DFT results

Task: estimate the r²SCAN ΔSCF result for a defect pair of antisite B on the N sublattice and a Si-on-B substitution (BN–SiB) in h-boron nitride (space group P63/mmc, hexagonal) (at the measured lattice, charge +1, atom: B with 2 B at 1.57 Å and 1 Si at 1.85 Å, part of the defect) (remark: such values missed their lab check, which had only other elements).
Answer: initial-state B 1s binding-energy shift with respect to the pristine crystal -1.63 eV